Simulation summary

Calculations on a sheet of NbMoSe2Te2 (Cm) (2 layers) with rev-vdW-DF2 yield a mean density of states in a window of roughly ±0.2 eV centred on E_F of 0.787 states/eV per atom. With vdW-DF, we obtain for V3C (Pnma) a mean density of states in a window of roughly ±0.4 eV centred on E_F of 0.821 states/eV per atom. Calculations on ZrTi3Sb2P2 (P3m1, #156) with MS-PBEl yield a mean density of states in a window of roughly ±0.4 eV centred on E_F of 0.409 states/eV per atom. Calculations on BaAuSbSe3 (010) (P21/m, #11) (slab thickness = 8.1 Å) with HISS+SOC (remark: doubtful: this k-mesh is coarse for a metal) yield an E_vac − E_CBM of 3.67 eV. With DFT-PBEsol, we obtain for Mg3Ir2RhIn3 (P-62m, #189) (remark: without LO-TO splitting) an ω_max(Γ) of 270 cm⁻¹. Calculations on Y4GaTeSe2 (P2/m) with DFT (LDA) yield a mean density of states in a window of roughly ±0.4 eV centred on E_F of 0.392 states/eV per atom. With HSE06+BSE, we obtain for CaGa2AsPO7 (R3, #146) a binding energy E_b of the lowest-energy direct exciton of 0.947 eV, an excitation energy of the lowest-lying bright excitonic state of 4.003 eV and a refractive index at 589 nm including excitonic effects of 1.898. With PBEsol+DMFT, we obtain for MnPt4Co5 (P4/m, #83) a highest long-lived on-site d-electron moment in the paramagnetic (PM) phase of 3.388 Bohr magnetons and an instantaneous d-shell moment (maximum over sites) of 3.600 Bohr magnetons. With DFT-r2SCAN, we obtain for a neutral vacant iodine site (Vac_I) (site 4 of 4) in TlAlI4 (P21/c, #14) (supercell of 24 atoms) a calculated largest spacing between adjacent energy levels near the Fermi level of 1.431 eV and a calculated highest occupied to lowest unoccupied eigenvalue gap of 1.431 eV. With DFT-r2SCAN, we obtain for the (001) surface of epsilon1-Cu3Ge (Pmmn) (9.0 Å film) a WF of 4.62 eV. Measurements on Cu3Ge (ε1, orthorhombic, Pmmn) find a work function of 4.47 eV (film, epitaxial on c-plane sapphire, average, calibrated against HOPG, KPFM). Calculations on a zinc-for-indium substitution (Zn_In) (5-fold site) in BaIrPdIn2 (Cmme, #67) (on 1 of 12 sublattice sites) with DFT-r2SCAN yield a substitutional energy of 0.17 eV. Calculations on Pb substituting for Al (site 2 of 5) in Al5B2P2As5 (R3m) (1 in 15) with DFT-PBEsol yield a substitutional energy of 2.39 eV. With r2SCAN+rVV10, we obtain for YScSb2 (Pmmn, #59) a V/N of 27.4 Å³ per atom. Calculations on FeRu2Ni2Cu (C2, #5) with DFT-PBEsol (remark: not the ground state) yield a mean nearest-neighbour (NN) distance of ruthenium for a coordination number of 12 of 2.543 Å and a mean nearest-neighbour (NN) distance of iron for a coordination number of 12 of 2.541 Å. With DFT-HSE06, we obtain for V3W3Mo2 (010) (Immm, #71) (slab thickness = 8.7 Å) (remark: doubtful: it includes the strain energy of another functional's geometry) a surface energy per unit area of 3.31 J/m^2. Calculations on Ti6NbMoC4 (R3m) with r2SCAN+SOC yield a mean density of states in a window of roughly ±0.4 eV centred on E_F of 0.684 states/eV per atom.